DFT results

## a bilayer of HfSSe (Se-Hf-S from the bottom) on HfSe2 in AbC AbC stacking, sites lettered from the bottom, anions in capitals, strained to a common lattice
optB86b-vdW results
remark: not checked against measurements; sensitive to the choice of valence shells
vertical separation between the closest atomic planes of neighboring layers: 3.025 Å

## Se-In-In-S-S-In-In-Se (bottom to top) In₂SSe bilayer of GaSe-type layers in AbbA BaaB stacking, sites lettered from the bottom, anions in capitals
optB86b-vdW results
remark: not checked against measurements; sensitive to the choice of valence shells
vertical separation between the closest atomic planes of neighboring layers: 2.946 Å